Simulation summary

## W2Pd (space group C2/m)
r2SCAN results
shear modulus: 99 GPa
Young's modulus: 264 GPa

## YTa$_{3}$W$_{2}$MoS$_{12}$ (space group #11), without spin polarization
r2SCAN+rVV10 results
theoretical band gap: 0.74 eV

## Mn$_{2}$TiO$_{5}$ (space group #36)
HSE06 results
theoretical band gap: 2.66 eV

## MoPt$_{8}$ (space group #139), (110)-oriented surface
r2SCAN results
work function: 5.47 eV

## MoRuSi (space group Pnma)
r2SCAN results
volume: 13.9 Å³/atom

## NaTl7U2O10 (space group P1)
r2SCANh results
density: 8.97 g/cm³

## SnSiO$_{2}$F$_{4}$ (space group #67)
HSE06 results
theoretical band gap: 5.41 eV

## LaLuSe$_{3}$ (space group #62)
HSE06 results
theoretical band gap: 1.20 eV